Computed values

According to G0W0@ωB97X-D3(BJ)//ωB97X-D3(BJ), gaseous Si(GeH3)(OMe)3 (name: (germyl)trimethoxysilane) (remark: not checked against measurements) has an ionization energy of occupied level 14, counted from the highest, degenerate levels grouped of 22.5 eV, an ionization energy of occupied level 15, counted from the highest, degenerate levels grouped of 22.9 eV, an ionization energy of occupied level 16, counted from the highest, degenerate levels grouped of 31.0 eV and an ionization energy of occupied level 17, counted from the highest, degenerate levels grouped of 31.8 eV.
At the G0W0@ωB97X-D3(BJ)//ωB97X-D3(BJ) level, gaseous InMe2(NHtBu) (name: (tert-butylamido)dimethylindium) (remark: not checked against measurements) shows an ionization energy of occupied level 14, counted from the highest, degenerate levels grouped of 22.9 eV, an ionization energy of occupied level 15, counted from the highest, degenerate levels grouped of 23.7 eV, an ionization energy of occupied level 16, counted from the highest, degenerate levels grouped of 23.8 eV, an ionization energy of occupied level 17, counted from the highest, degenerate levels grouped of 24.1 eV and an ionization energy of occupied level 18, counted from the highest, degenerate levels grouped of 26.8 eV.
According to G0W0@ωB97X-D3(BJ)//ωB97X-D3(BJ), gaseous Li(MeCp) (name: (methylcyclopentadienyl)lithium) (remark: not checked against measurements) has an ionization energy of occupied level 14, counted from the highest, degenerate levels grouped of 23.3 eV and an ionization energy of occupied level 15, counted from the highest, degenerate levels grouped of 26.0 eV.